First-principles data

HSE06 hybrid DFT predicts that a Zr atom (bonded to 6 O at 2.13 to 2.74 Å; 1.7 Å from the defect's centre; 3.8 Å into the orthorhombic Hf0.5Zr0.5O2 from the interface) at an O vacancy (charge -2; 3.0 Å into the orthorhombic Hf0.5Zr0.5O2 from the interface) in a stack of o-Hf0.5Zr0.5O2(100)/a-SiO2 heterostructure (remark: one small model of the interface; the alloy is an ordered stand-in) has an IAO partial charge on Zr in the ground state of 1.12 e.